{"compound": "vacant O site in amorphous InGaZnO4", "system": "168-atom model no. 8, E_F = E_CBM, chemical potential from ½O2", "method": "DD-PBE0", "remark": "a learned potential made the glass; not checked against measurements; corrected for the glass's own relaxation; a lower path may be missing", "lowest formation energy plus long-range migration barrier (charge +2) [eV]": 4.51}